Computed values

Q: What does r²SCAN give for Ge in Fd-3m, no. 227 (in shear on (110) along [1-10], other stresses relaxed)?
A: The shear modulus G at small strain is 40 GPa.

Task: estimate the r²SCAN result for SiC in P63mc, no. 186 (4H polytype, in shear on (11-20) along [0001], other stresses relaxed).
Answer: shear modulus G at small strain 173 GPa

Task: estimate the r²SCAN result for AlRu in Pm-3m, no. 221 (in shear on (123) along [11-1], other stresses relaxed).
Answer: shear modulus G at small strain 103 GPa

Q: What does r²SCAN give for Au in Fm-3m, no. 225 (in shear on (110) along [1-10], other stresses relaxed)?
A: The shear modulus G at small strain is 10 GPa.

Task: estimate the r²SCAN result for Ir in Fm-3m (in shear on (111) along [-1-12], other stresses relaxed).
Answer: shear modulus G at small strain 214 GPa